When VMo2CrN4 (P-6m2) (on the lattice of TaMo2CrN4) is calculated with DFT (PBEsol) (remark: doubtful), the electronic DOS in a window of about ±0.2 eV centered on the Fermi energy is 0.518 states/eV per atom.

We ran RPBE on FeMnPd (P3m1) (cell parameters taken from MnFeCo) and found that its electronic DOS in a window of about ±0.2 eV centered on the Fermi energy is 1.014 states/eV per atom and its average Fermi velocity is 3.737 10⁵ m/s.

We ran rev-vdW-DF2 on HgS (Cmcm) (cell parameters taken from PbS) (remark: doubtful) and found that its electronic DOS in a window of about ±0.2 eV centered on the Fermi energy is 0.180 states/eV per atom.

When PdPt3Ge2Si2 (Pm) (-1.2% biaxial strain in the (001) plane) is calculated with DFT (LDA), the electronic DOS in a window of about ±0.2 eV centered on the Fermi energy is 0.276 states/eV per atom.

We ran DFT (PBE) on Mn3Se2 (P4mm) and found that its electronic DOS in a window of about ±0.2 eV centered on the Fermi energy is 0.716 states/eV per atom, its spin polarisation of the electronic states near the Fermi level is -29.36 % and its max. atomic spin moment ms is 2.416 μ_B.

We ran DFT (PBE) on Co2NiSi3V3 (P3m1) (+1.6% [1-100] uniaxial strain) and found that its electronic DOS in a window of about ±0.2 eV centered on the Fermi energy is 0.461 states/eV per atom, its spin polarisation of the electronic states near the Fermi level is 40.69 %, its max. atomic spin moment ms is 0.523 μ_B, its E_strain is 2.013 meV/atom and its uniaxial stress (tension positive) is 3.235 GPa.

We ran r2SCAN+rVV10 on δ′-NTi2 (I4_1/amd) and found that its electronic DOS in a window of about ±0.2 eV centered on the Fermi energy is 0.431 states/eV per atom.

When C2Nb2Sr (P2/m) is calculated with DFT (PBEsol), the electronic DOS in a window of about ±0.2 eV centered on the Fermi energy is 0.577 states/eV per atom.